First-principles data

## gas-phase reaction MoO2Br2 + Si(OOH)(OSiH3)3 → MoO2(OOSi(OSiH3)3)Br + HBr, second reactant: a molecular model of a hydroperoxide; surface modeled: silica
transition-state theory with Eckart tunneling on ωB97M-V//ωB97X-D3(BJ) results
remark: not checked against measurements; another of the model's groups binds in the highest saddle, which may lie too low
log10 P_rxn (per collision, T = 100 °C, high-pressure limit): -11.5
log10 P_rxn (per collision, T = 200 °C, high-pressure limit): -10.7
log10 P_rxn (per collision, T = 300 °C, high-pressure limit): -10.1
log10 P_rxn (per collision, T = 400 °C, high-pressure limit): -9.7

## clean Ru(0001) surface, RuO4 adsorbed on a full inhibitor layer of trimethoxy(propyl)silane (bound by Si(nPr)(OMe)3 → SiC6H15O3* + ½ H2; 1.9 per nm²), less one molecule per cell,, simulation cell cross-section 1.57 nm²
optB88-vdW//r²SCAN+rVV10 results
remark: not checked against measurements; its electronic state is in doubt
molecular E_ads, negative for exothermic adsorption: -4.35 eV

## the gas-phase dissociative electron attachment e⁻ + WOCl4(PMe3) → WCl4(PMe3) + O⁻
ωB97M-V//ωB97X-D3(BJ) results
remark: not checked against measurements
0 K thermochemical threshold energy: 3.78 eV

## gallium monoarsenide (GaAs) (space group F-43m), ordered alloy with magnesium at a site fraction x = 1/8 on the gallium sublattice, neutral Ga7MgAs8 supercell, space group F-43m, (111)[11-2] shear, all other stress components relaxed
r2SCAN results
ε⊥ (normal to the slip plane) at shear strain γ = 21%: -0.3 %
ε⊥ (normal to the slip plane) at shear strain γ = 24.5%: -0.4 %
ε⊥ (normal to the slip plane) at shear strain γ = 28%: -0.6 %
ε⊥ (normal to the slip plane) at shear strain γ = 31.5%: -0.6 %
ε⊥ (normal to the slip plane) at shear strain γ = 33.2%: -0.6 %
ε⊥ (normal to the slip plane) at shear strain γ = 35%: -0.6 %

## 2×1-reconstructed Si(001) with all other surface sites terminated by Cl, reaction PCl3(g) → PCl2* + Cl* (dissociative adsorption) at the two atoms of one dimer (bare Si and bare Si), slab area 2.36 nm² per cell
RPBE//r²SCAN+rVV10 results
remark: r2SCAN+rVV10 missed its lab check on barriers
E(TS) − E(adsorbed reactants): -0.31 eV
ETS relative to the separated reactants: 0.09 eV
reverse activation energy: 1.53 eV
effective activation barrier E_eff (maximum height of any state above any preceding state): 0.41 eV

## [Ga(H2O)6]³⁺(aq) + C3H6NO2⁻(aq) ⇌ [Ga(C3H7NO2)(OH)(H2O)4]²⁺(aq) + H2O, ligand, in any protonation state: β-alaninate
ωB97M-V/SMD//B3LYP-D4 with no outer waters results
remark: this method missed its lab check; the method's mean absolute error on like measurements is 8.1 log units
decadic logarithm of the complexation constant at 25 °C: 22.5
standard Gibbs energy of reaction (ΔrG°) at 25 °C: -128.4 kJ mol⁻¹

## gaseous ReI3, name: rhenium triiodide
ωB97X-D3(BJ) results
harmonic wavenumber of normal mode 1 of 6 in order of increasing frequency: 4 cm-1
harmonic wavenumber of normal mode 2 of 6 in order of increasing frequency: 45 cm-1
harmonic wavenumber of normal mode 3 of 6 in order of increasing frequency: 60 cm-1
harmonic wavenumber of normal mode 4 of 6 in order of increasing frequency: 185 cm-1
harmonic wavenumber of normal mode 5 of 6 in order of increasing frequency: 240 cm-1
harmonic wavenumber of normal mode 6 of 6 in order of increasing frequency: 256 cm-1

## polar Pca2₁ phase of ZrO2 with 6.25 cat.% Ce, (111)-oriented film at +3% epitaxial strain, biaxial, one Zr30Ce2O64 special quasirandom structure, uniform switching through the Pbcm phase, oxygen ions passing through the cation planes
PBEsol results
remark: the same calculation in r2SCAN+rVV10 missed its lab check; real films switch at far lower fields
homogeneous-switching coercive field from the path's steepest slope, forward: 15.0 MV/cm
backward intrinsic coercive field (maximum-slope estimate from the switching path): 15.3 MV/cm

## GeAsSe (space group Pnna), aluminum interstitial
r²SCAN+rVV10 with HSE06 band edges results
remark: a lower state may be missing; an unsure finite-size correction
0–0 transition energy for hole capture starting from charge state +2: 1.37 eV
relaxation energy for hole capture in charge state +2: 0.20 eV
mean phonon energy ħω for hole capture at q = +2: 20 meV
lower bound on the HR factor for hole capture at charge +2: 9.8
classical energy barrier for hole capture by multiphonon emission at charge +2: 1.70 eV
FWHM at 300 K of the luminescence from hole capture by a centre of charge +2: 0.25 eV

## P on S's site beside a vacancy of S across the layer in free-standing monolayer 2H-MoS2
HSE06 results
remark: not checked against measurements
pair binding energy for neutral pair from neutral constituents (isolated defects minus complex): 0.24 eV

## one W atom on free-standing 1H-MoS2 single layer with one column of S (upper and lower) substituted by O, at the energy maximum along the penetration reaction coordinate
r²SCAN+rVV10 results
closest W–Mo distance: 2.52 Å
sheet deformation energy: 8.45 eV

## the aqueous reaction SiH2F(SiH3) + H2O → SiH2F(OH) + SiH4, undissociated molecules at 1 mol/L in pure water, no explicit solvent
PBE0-D3(BJ)/SMD//B3LYP-D4 results
remark: checked against only a few measurements
Gibbs free energy change for the reaction at 25 °C: -100.6 kJ mol⁻¹

## C2H5(ads) → CH3(ads) + CH2(ads) on TiSi(210) (Si termination, cell axes b < c < a)
RPBE//rev-vdW-DF2 results
remark: not checked against measurements
reaction energy at infinite separation of the adsorbed species: 0.34 eV

## w-Zn0.67Mg0.33O with 2.08% Sn and 2.08% compensating vacancies on the cation sublattice, zero external stress, random alloy modelled by one Zn30Mg16SnO48 SQS
LDA results
remark: the same calculation in r2SCAN+rVV10 missed its lab check
εxx^∞ (x ⊥ c): 4.05
high-frequency dielectric constant parallel to the c axis: 4.16

## Si–N bond scission by aqueous HF/CH3COOH in the SiN_x model cluster Si(NH2)3-N(SiH3)2, associative mechanism, 3 additional explicit waters, preformed etchant complex at 1 mol/L
ωB97M-V/SMD//B3LYP-D4 results
remark: this method missed its lab check
relative electronic energy of intermediate 3 (adduct, separated reactants as zero): -141.5 kJ mol⁻¹
relative electronic energy of the H-transfer transition state TS4 (separated reactants as zero): -131.6 kJ mol⁻¹
E_rel of intermediate 4 (adduct, electronic energy, zero at isolated reactants): -145.4 kJ mol⁻¹
electronic energy of the fifth transition state relative to the separated reactants (H transfer): -119.0 kJ/mol
electronic energy of INT5 (adduct) relative to the isolated reactants: -143.9 kJ mol⁻¹
electronic energy of the sixth transition state relative to the separated reactants (Si-N breaks): -126.3 kJ/mol

## Ru at the [1-10] Σ19 (116) symmetric tilt grain boundary in bcc Mo, 0.61 nm² per solute atom
r2SCAN results
remark: only its sign was checked against measurements
Rice-Wang change in cleavage work per impurity atom (negative when embrittling), impurity at its minimum-energy site on either cleaved surface: 0.02 eV
W_sep(segregated) − W_sep(clean), solute at the lowest-energy site on either fracture surface: 0.01 J/m2

## amorphous SiO2 with 4.1 OH per nm², reaction O-SiCl3* + H2O → O-SiCl2(OH)* + HCl (co-reactant's ligand exchange; following O-H* + SiCl4 → O-SiCl3* + HCl; the grafted Si is bonded to one O of the surface), 1.45 nm² cell
HSE06-D3(BJ)//r²SCAN+rVV10 results
remark: not checked against measurements; one patch of a glass that a learned potential made
precursor-state adsorption energy before reaction (negative = bound): -0.52 eV
net reaction energy including product desorption, from separated reactants to separated products: 0.02 eV
best-site reaction energy including product desorption, from separated reactants to separated products (best of the sites found): -0.20 eV
product-complex energy relative to the separated reactants (products adsorbed, not yet desorbed): -0.35 eV
energy of desorption of the gaseous product: 0.38 eV

## molybdenum monophosphide (MoP) (space group P-6m2), free-standing [0001] NW (diameter 0.76 nm), wire stoichiometry Mo5P5, 10 atoms in the 1D unit cell
PBEsol on rescaled r²SCAN geometries results
remark: functionals differ widely on its moments
electronic density of states at the Fermi energy, N(EF): 0.601 states/(eV atom)

## perovskite CaTiO3 with 7 Ti replaced by Sn in a supercell of 8 formula units, single SQS, zero stress, space group P-1, pseudocubic axes a ≤ b ≤ c
PBEsol on r²SCAN+rVV10 geometries results
remark: not checked against measurements
⟨Z*aa⟩ of Ti: 5.74 e
average Born effective charge of Ti along the b axis: 5.83 e
mean Z*cc(Ti): 5.69 e
⟨Z*aa⟩ of O: -2.29 e
average Born effective charge of O along the b axis: -2.33 e
mean Z*cc(O): -2.32 e

## a shorted capacitor of tetragonal (P4mm) BaTiO3 (001) between VN(001) electrodes, 17 cation planes thick, ending in BaO, rock-salt VN strained to fit the film, abrupt single-domain model
RPBE on r²SCAN+rVV10 geometries results
remark: the same calculation in r2SCAN+rVV10 missed its lab check; carriers spilled into the film in r2SCAN+rVV10, so barriers and fields reflect a pinned band edge, not the interface; includes any change in the interface's bonding
electron barrier change ΔΦn upon polarization switching (away from the electrode minus toward it): -0.47 eV

## amorphous 1:2:1 indium-gallium-zinc oxide, Ga atom (bonded to 5 O at 1.86 to 2.09 Å), sample 1, generated by quenching, no defect introduced
r2SCAN results
remark: such values missed their lab check; a learned potential made the glass
quadrupole interaction constant C_Q of the ⁷¹Ga nucleus: 23.3 MHz
η (EFG): 0.59

## reaction TaCl3I(g) + e⁻ → TaCl3⁻(g) + I(g)
PBE0-D3(BJ)//ωB97X-D3(BJ) results
remark: not checked against measurements; a ground state's spin is unsure
0 K thermochemical threshold energy: 1.61 eV

## TaN (space group Fm-3m), randomly placed C atoms on N sites, 12.0 per 100 lattice sites, or 24% of the N sites
PBEsol results
remark: the perfect host distorts too
d_min(C–C): 3.02 Å
smallest separation between any carbon atom and its nearest nitrogen neighbour: 2.93 Å
smallest separation between any carbon atom and its nearest tantalum neighbour: 2.12 Å
d_min(N–N): 2.79 Å
smallest separation between any nitrogen atom and its nearest tantalum neighbour: 2.11 Å
d_min(Ta–Ta): 2.78 Å

## AlCl(a) → Al(a) + Cl(a) dissociation step on the Rh(211) facet
optB88-vdW//rev-vdW-DF2 results
remark: this method puts whole depositions too far uphill
reaction energy at infinite separation of the adsorbed species: -0.03 eV